the (110) Sn$_3$InSe$_4$ surface (#123) (t$_{film}$ = 8.9 Å) was studied in DFT-LDA, where its WF equals 4.49 eV.
the (100) Ga$_2$Ni$_5$Sb surface (#139) (t$_{film}$ = 7.5 Å) was studied in DFT-LDA, where its WF equals 4.76 eV.
the (001) Ru$_6$ZrSc$_5$ surface (#71) (t$_{film}$ = 20.2 Å) was studied in HISS, where its WF equals 4.03 eV.
Within r2SCAN meta-GGA, S substituting for Se (next to 2 Sn and 1 V) in a sheet of VSnSe4 (6.25% S) is found to have a WF of 5.95 eV.
Within r2SCAN meta-GGA, the (11-20) surface of Mo2C (R-3m) (7.4 Å film) is found to have a WF of 4.02 eV. In experiments on Mo2C (phase not stated), the work function is 4.74 eV.
Within AM05, the (11$\bar{2}$0) NbScN$_2$ surface (#194) (t$_{film}$ = 4.6 Å) is found to have a WF of 2.75 eV.
Within DFT (PBEsol), the (010) AlAu$_2$ surface (#36) (t$_{film}$ = 8.9 Å) is found to have a WF of 4.73 eV.
A slab model of the (100) surface of Cu$_3$Pd (roughly 7 Å in thickness, outermost Cu sites occupied by Zn) was studied in SG4, where its WF equals 4.40 eV.